Simulation summary

| compound | space group | case | method | result |
|---|---|---|---|---|
| PtSTe | C2/m | - | r2SCAN+D3(BJ)-ATM | density of states within about 0.4 eV of the Fermi energy 0.260 states/eV per atom |
| Mg3BN3 (magnesium boron nitride) | P4/mmm | substitutional In impurity at the Mg site (4-fold site), 1 in 24 | r2SCAN meta-GGA | substitutional energy 2.68 eV |